Q: What does PBEsol (partly with r2SCAN force constants) + T-matrix and Boltzmann transport give for interstitial Ni in wurtzite AlN (space group P63mc) (neutral, 1e20 defects/cm³, averaged over directions) (remark: the same calculation in r2SCAN missed its lab check)?
A: The relative lowering of the 300 K lattice thermal conductivity is 56 % and the added lattice thermal resistivity Δ(1/κL) at room temperature is 4.1 m K/kW.

Q: What does HSE06 (partly with r2SCAN force constants) + T-matrix and Boltzmann transport give for an interstitial H atom in wurtzite GaN (charge -1, no free-carrier scattering, 1e20 defects/cm³, averaged over directions) (remark: the same calculation in r2SCAN missed its lab check on dopants that give free carriers; the defect's scattering is probably a little low)?
A: The relative lowering of the 300 K lattice thermal conductivity is 34 % and the added lattice thermal resistivity Δ(1/κL) at room temperature is 2.1 m K/kW.